Simulation summary

We ran transition-state theory on HSE06-D3(BJ)//r2SCAN+rVV10 on the reaction BH* → B* + H* (decomposition of an adsorbed fragment; the group's H moves to a surface Ge atom that is two bonds from its site) bridging the two atoms of one dimer (Ge and Ge) on otherwise clean Ge(001)-2×1 (2.56 nm² cell) (remark: r2SCAN+rVV10 missed its lab check on barriers) and found that its log10 k (k in s⁻¹) at 300 °C is -2.8, its log10 k (k in s⁻¹) at 400 °C is -0.4 and its log10 k (k in s⁻¹) at 500 °C is 1.4.

We ran transition-state theory on r2SCAN+rVV10 on the reaction Si2H6(g) → Si2H5* + H* (dissociative adsorption) at the two atoms of one dimer (bare Si and bare Si) on clean Si(001)-2×1, calculated in a cell of four dimers (1.18 nm² cell) (remark: this method missed its lab check on barriers) and found that its log10 of the rate constant in s⁻¹ from the adsorbed state at 800 °C is 11.6 and its log10 of the rate constant in s⁻¹ from the adsorbed state at 1000 °C is 11.6.

We ran transition-state theory on r2SCAN+rVV10 on the etch step (*Si)GeCl3 + *Si-Cl → *Si-*Si + GeCl4(g), where the two that stay were already bonded before the step (GeCl4 leaving, with a neighbour's Cl; once the site has reacted with 2 Cl2) on Cl-terminated Si0.5Ge0.5(100)-(2×1) surface with one Cl per dimer atom (initial Ge site coordination: 3 Cl at 2.17/2.17/2.17 Å + 1 Si at 2.52 Å, A_cell = 1.22 nm²) (remark: this method missed its lab check on barriers; a lower path may exist; includes the strain of a crowded layer; one random arrangement of the alloy) and found that its log10 k for crossing the barrier at 25 °C (k in s⁻¹) is 6.4, its log10 k for crossing the barrier at 250 °C (k in s⁻¹) is 10.0 and its log10 k for crossing the barrier at 600 °C (k in s⁻¹) is 11.9.

When the reaction N-H* + HfCp(NMe2)3 → N-Hf(NMe2)3* + CpH (first ligand exchange) on β-Si3N4(0001) with 6.0 NH2 and 6.0 NH per nm² (1.50 nm² cell) is calculated with transition-state theory on r2SCAN+rVV10 (remark: this method missed its lab check on barriers; a higher saddle may lie on the way), the log10 of the rate constant in s⁻¹ from the adsorbed state at 100 °C is -13.0, the log10 of the rate constant in s⁻¹ from the adsorbed state at 200 °C is -7.4, the log10 of the rate constant in s⁻¹ from the adsorbed state at 300 °C is -3.9 and the log10 of the rate constant in s⁻¹ from the adsorbed state at 400 °C is -1.3.

We ran transition-state theory on HSE06-D3(BJ)//r2SCAN+rVV10 on the reaction C (adatom) + Si (top layer) → C (top layer) + Si (adatom) (an adatom's exchange into the top layer) on clean 2×1 surface of pseudomorphic Si0.5Ge0.5(001) with the Si in-plane lattice parameter (in-plane strain −2.0%) (2.36 nm² slab cell) (remark: not checked against measurements; one random arrangement of the alloy) and found that its log10 k (k in s⁻¹) at 400 °C is 5.7, its log10 k (k in s⁻¹) at 600 °C is 7.4, its log10 k (k in s⁻¹) at 800 °C is 8.5 and its log10 k (k in s⁻¹) at 1000 °C is 9.2.

When the reaction O-Ru(EtCp)* + H2O + H2O → O-Ru(OH)* + EtCpH + H2O (co-reactant's ligand exchange; following O-H* + Ru(EtCp)(dmpd) → O-Ru(EtCp)* + Hdmpd; the grafted Ru is bonded to one O and one OH of the surface; dmpd = 2,4-dimethylpentadienyl) on α-cristobalite SiO2(101) with 4.9 Q3 silanols (single Si-OH) per nm² (1.63 nm² slab cell) is calculated with transition-state theory on ωB97M-V//r2SCAN+rVV10 (remark: r2SCAN+rVV10 missed its lab check on barriers; a lower path may exist; a spin crossing wasn't calculated; the products lie above the transition state), the log10 of the rate constant in s⁻¹ from the adsorbed state at 100 °C is -9.5, the log10 of the rate constant in s⁻¹ from the adsorbed state at 200 °C is -4.8, the log10 of the rate constant in s⁻¹ from the adsorbed state at 300 °C is -1.8 and the log10 of the rate constant in s⁻¹ from the adsorbed state at 400 °C is 0.3.

We ran transition-state theory on rev-vdW-DF2//r2SCAN+rVV10 on the ligand transfer O* + Hacac → O-H* + acac*, which hands acac to a top In atom (originally bonded to 5 O) on bare bixbyite In2O3(111) surface (lateral cell area of 1.78 nm²) (remark: not checked against measurements) and found that its log10 of the rate constant (s⁻¹) from the adsorbed state at 150 °C is 10.9, its log10 of the rate constant (s⁻¹) from the adsorbed state at 250 °C is 11.3 and its log10 of the rate constant (s⁻¹) from the adsorbed state at 350 °C is 11.6.

When the reaction NMe2* → NMe* + CH3* (ligand's decomposition on a metal; following HNMe2 → NMe2* + H) on clean (110) surface of Mo (1.12 nm² slab cell) is calculated with transition-state theory on r2SCAN+rVV10, the log10 k (k in s⁻¹) at 100 °C is -4.0, the log10 k (k in s⁻¹) at 200 °C is -0.4, the log10 k (k in s⁻¹) at 300 °C is 2.0 and the log10 k (k in s⁻¹) at 400 °C is 3.7.

We ran transition-state theory on RPBE//r2SCAN+rVV10 on the reaction P (second layer) + Si (top layer) → P (top layer) + Si (second layer) (direct exchange between the top two layers; the two bonded atoms swap places directly, with no adatom or vacancy to help) on clean Si(001)-2×1, strained by −3.0% in its plane (2.22 nm² cell) (remark: not checked against measurements) and found that its log10 k (k in s⁻¹) at 400 °C is 5.6, its log10 k (k in s⁻¹) at 600 °C is 7.4, its log10 k (k in s⁻¹) at 800 °C is 8.6 and its log10 k (k in s⁻¹) at 1000 °C is 9.3.

When the reaction F* + H* → HF(g) (recombinative desorption) at an atom of a step's edge and a top atom bonded to it (C-F and Si-H) on otherwise H-passivated 4H-SiC(0001) surface with bilayer-high steps (2.62 nm² slab cell) is calculated with transition-state theory on r2SCAN+rVV10 (remark: this method missed its lab check on barriers), the log10 k (k in s⁻¹) at 1100 °C is 2.4, the log10 k (k in s⁻¹) at 1350 °C is 4.2 and the log10 k (k in s⁻¹) at 1600 °C is 5.6.

We ran transition-state theory on rev-vdW-DF2//r2SCAN+rVV10 on the reaction (O)2Al(OiPr)* + H2O → (O)2Al(OH)* + iPrOH (co-reactant's ligand exchange; following O-H* + AlMe2(OiPr) → O-AlMe(OiPr)* + CH4 and then O-H* + O-AlMe(OiPr)* → (O)2Al(OiPr)* + CH4; the grafted Al is bonded to one Al, two O and one OH of the surface) on (0001)-oriented α-Al2O3 with a hydroxylated surface, 15.3 bridge-bonded OH per nm² (1.37 nm² slab cell) (remark: r2SCAN+rVV10 missed its lab check on barriers; the products lie above the transition state) and found that its log10 of the rate constant in s⁻¹ from the adsorbed state at 300 °C is 9.0 and its log10 of the rate constant in s⁻¹ from the adsorbed state at 400 °C is 9.7.

We ran transition-state theory on rev-vdW-DF2//r2SCAN+rVV10 on the reaction H* + H* → H2(g) (recombinative desorption) at neighbouring atoms of two dimers in one row (Si-H and Si-H) on otherwise clean Si0.25Ge0.75(001)(2×1) (2.51 nm² slab cell) (remark: r2SCAN+rVV10 missed its lab check on barriers; one random arrangement of the alloy) and found that its log10 k (k in s⁻¹) at 300 °C is -2.2, its log10 k (k in s⁻¹) at 400 °C is 0.1 and its log10 k (k in s⁻¹) at 500 °C is 1.8.